Simulation summary

- the gas-phase dissociation OsO3F → OsO3 + F: CCSD(T)//ωB97X-D3(BJ) (remark: not checked against measurements; some of this molecule's thresholds have a large triples correction) bond dissociation energy at 0 K 2.53 eV
- gaseous TaEtCl2⁻, doublet, anion of: dichloro(ethyl)tantalum: r2SCAN-D4//ωB97X-D3(BJ) (remark: a ground state's spin is unsure) electronic energy of the quartet relative to the doublet -0.05 eV
- formation of CH3* and adsorbed atomic carbon from CH3C* on silicon-terminated PtSi(011) in the b < a < c cell setting: harmonic transition-state theory on optB88-vdW//rev-vdW-DF2 (remark: the same calculation in rev-vdW-DF2 missed its lab check on barriers; the surface itself rearranges) log10 of the forward rate constant in s⁻¹ (200 °C) -15.4, log10 of the forward rate constant in s⁻¹ (300 °C) -10.3, log10 of the forward rate constant in s⁻¹ (400 °C) -6.7
- Zr(CH3) adsorbed on Si-terminated ZrSi2(021) (axes c < a < b): RPBE//rev-vdW-DF2 (remark: the same calculation in rev-vdW-DF2 missed its lab check) formation energy (against Zr(s), CH4(g) and H2(g)) -0.13 eV
- amorphous In-Zn oxide (In:Zn = 1:2), Zn atom (bonded to 4 O; 3.88 Å from the defect) at an O vacancy (charge +2; the missing O was bonded to 3 In and 2 Zn; nearest metals Zn at 2.2 Å, In at 2.4 Å, In at 2.4 Å, Zn at 2.4 Å and In at 2.6 Å): HSE06 on r2SCAN geometries (remark: such values missed their lab check; a learned potential made the glass) quadrupole coupling C_Q of ⁶⁷Zn 23.2 MHz
- amorphous InGaZnO_x (In/Ga/Zn molar ratio 4/2/3), 32 In atoms, quenched sample no. 5, free of defects: DFT (r2SCAN) (remark: not checked against measurements; a learned potential made the glass) mean initial-state In 1s binding-energy shift (of the 15 bonded to 5 O, relative to the mean of all) 0.10 eV, mean initial-state In 1s binding-energy shift (of the 16 bonded to 6 O, relative to the mean of all) -0.13 eV
- AuAl2 (purple plague) (space group Fm-3m), V_Au–V_Al complex: DFT (r2SCAN) (remark: this method missed its lab check on diffusion in compounds; a lower path may exist) migration barrier 1.16 eV, activation energy of diffusion, formation plus migration (stoichiometric crystal at 300 °C) 4.68 eV
- wurtzite AlN with 16.7% Ca and 16.7% Si on the cation sublattice, fully relaxed, single Al32Ca8Si8N48 SQS: hybrid DFT (HSE06) static permittivity perpendicular to c (at fixed strain) 8.99, static permittivity along c (at fixed strain) 11.45
- HfOsGe (space group P-62m), r2SCAN structure: LAK + Boltzmann transport with a constant mean free path (remark: the same calculation in r2SCAN missed its lab check; so anisotropic that a polycrystal's value can lie far from the mean) apparent carrier density from the size of the mean Hall coefficient at 295 K 0.773 ×10²² cm⁻³, Hall mobility at 295 K per nm of mean free path 5.02 cm²/(V s)
- gaseous RuH2(PF3)2, name: dihydridobis(trifluorophosphine)ruthenium: ωB97M-V//ωB97X-D3(BJ) (remark: not checked against measurements) vertical ionization energy 8.98 eV, adiabatic ionization energy (the cation is rearranged) 8.17 eV, vertical electron affinity 0.97 eV, adiabatic electron affinity 1.99 eV
- Ru(EtCp)(dmpd) adsorbed on Ru(0001) precovered with 1.3 (EtCp) per nm², 1.59 nm² cell, dmpd: 2,4-dimethylpentadienyl: rev-vdW-DF2 (remark: this method missed its lab check on clean surfaces) adsorption energy (negative if bound) -1.20 eV, change in adsorption energy from the clean surface (positive if weaker) 0.29 eV
- single interstitial Co atom in a-Si2N2O, charge state +2, EF at midgap, averaged over the lowest-energy site of each cell: PBEsol on r2SCAN geometries (remark: not checked against measurements; a learned potential made the glass; the guest binds to a flaw of the glass in some cells; the glass settled further in some cells) solution energy (against bulk Co) 4.21 eV, solution energy (against a free Co atom) -1.61 eV
- amorphous HfO2 layer contacted on both sides by Pt(111), O atom (bonded to 4 Hf at 2.07 to 2.37 Å; 3.1 Å into the amorphous HfO2 from the electrode's outer plane) in a stack: r2SCAN ΔSCF (remark: atoms' shifts narrowly missed their lab check; one small model of the interface; the stack has a lower, rebuilt form; the oxide's binding energies are probably too high) core-level O 1s binding energy (from the Fermi level, calibrated to one measured line) 529.81 eV
- amorphous SiO2 with 4.1 OH per nm², reaction O-H* + MoOCl4 → O-MoOCl3* + HCl at a full inhibitor layer of butylphosphonic acid (bound by BuPO3H2 + OH* → PC4H10O3* + H2O; 3.4 per nm²), 1.45 nm² cell: optB88-vdW//r2SCAN+rVV10 (remark: not checked against measurements; one patch of a glass that a learned potential made; the slab has a lower form) reaction energy (from the separated reactants to the separated products) 0.85 eV
- 2×1-reconstructed Si(001), otherwise H-terminated, reaction SiHCl(g) → SiHCl* (addition to dangling bonds; the Si atom bridges the two sites) at the two atoms of one dimer (bare Ge and bare Ge), 2.36 nm² supercell: r2SCAN+rVV10 Si-Ge distance at the transition state (a bond that the reaction forms, shorter of two) 2.38 Å, Si-Ge distance at the transition state (a bond that the reaction forms, longer of two) 2.96 Å, lower bound on the transition state's imaginary frequency 80 cm-1
- LiCo6Ge6 (space group P6/mmm), r2SCAN structure: r2SCAN+SOC product ρλ of resistivity and mean free path (constant mean free path, along a) 41.7 ×10⁻¹⁶ Ω m², product ρλ of resistivity and mean free path (constant mean free path, along c) 6.79 ×10⁻¹⁶ Ω m², product ρλ of resistivity and mean free path (constant mean free path, from the conductivity's mean over directions) 15.4 ×10⁻¹⁶ Ω m²